3C-SiC (F-43m) with Ga on 3.12% of the C sites (1.5×10²¹ cm⁻³), periodic array of neutral dopants, at the undoped r2SCAN lattice, no spin-orbit coupling | HSE06 on r2SCAN geometries (remark: not checked against measurements; the valence band edge is ill-defined) | calculated mean energy of the lowest majority-spin Ga p level in the gap (above the valence band edge) 0.430 eV | calculated bottom of the lowest majority-spin Ga p level in the gap (above the valence band edge) 0.430 eV | calculated top of the lowest majority-spin Ga p level in the gap (above the valence band edge) 0.430 eV | filling of the lowest majority-spin Ga p level in the gap 100 % | share on Ga of the lowest majority-spin Ga p level in the gap 32 %